Calculated properties

Compound, System, Functional, Remark, Mean static relative permittivity at constant strain, Smallest principal component of the clamped static dielectric tensor, Intermediate principal component of the static permittivity tensor (clamped), Largest principal static dielectric constant at fixed strain
tantalum- and nitrogen-doped tetragonal ZrO2 (space group P42/nmc) with Ta on 12.5% of the cation sites and N on 6.25% of the anion sites, "zero stress, one Zr28Ta4O60N4 special quasirandom structure (SQS)", r2SCAN, the same calculation in r2SCAN+rVV10 missed its lab check, 50.9, 19.2, 63.1, 70.4
t-phase HfO2 (P42/nmc) with 12.5% Lu (cation-site basis) and 3.12% compensating O vacancies (O-site basis), "zero stress, one Hf28Lu4O62 special quasirandom structure (SQS)", LDA, the same calculation in r2SCAN+rVV10 missed its lab check, 36.9, 22.8, 38.4, 49.6